Compound	Space group	Case	Method	Remark	Result
CsMoSO6	P312	-	hybrid DFT (HSE06)	-	maximum local spin moment 0.827 μB
Ga₄Al₂AsSb₅	No. 5	biaxially strained by +0.5% in the (001) plane	DFT (PBEsol)	-	CBM effective mass 0.03 m_e
SnSiO4	F-43m	-	QSGW	-	calculated Eg 8.2 eV
Cd₅Hg₃S₈	No. 156	P3m1-type order, 38% pairs of dissimilar atoms	BEEF-vdW	-	energy per atom referenced to the P3m1-ordered phase with 25% unlike pairs 0.366 meV per atom
Co₂InAg₃Al₄	No. 38	-	HISS	-	calculated Eg 0.0 eV
Hf₂Zr₆ON	No. 225	+1% uniaxial strain parallel to [110]	rSCAN	-	mean density of states in a window of roughly ±0.2 eV centred on EF 0.779 states/eV per atom
BeCu₂SiSe₄	No. 25	-	DFT (LDA)	doubtful: it includes the strain energy of another functional's geometry	energy relative to the ordered I-42m structure 33.35 meV per atom
C₁₄H₁₂F₄At₂N₂	No. 14	-	optB88-vdW	doubtful: it includes the strain energy of another functional's geometry	ΔHf -0.3 eV/atom
Mn₂Rh₅Cu	No. 139	-	DFT (r2SCAN)	not the ground state	magnetic moment per atom 0.1 μB/atom
Si₃GeC₆	No. 8	-	DFT (PBEsol)	-	absorption edge at α = 10 μm⁻¹ 3.333 eV; reflectance at 589 nm 26.36 %; refractive index n (λ = 589 nm) 3.110; optical extinction coefficient at a wavelength of 589 nm 0.036; refractive index n (λ = 193 nm) 3.579; optical extinction coefficient at a wavelength of 193 nm 2.145
ScBiO4	Cmmm	at 4 GPa	DFT (r2SCAN)	-	CBM effective mass 0.26 m_e
Na₂LiCu₃C₆	No. 155	-	hybrid DFT (HSE06)	-	density 2.291 g/cc; avg. NN distance rNN 1.713 Å; lattice parameter a 7.311 Å; c-axis length 14.83 Å; Cu-site bond length averaged over the 2 nearest neighbours 1.859 Å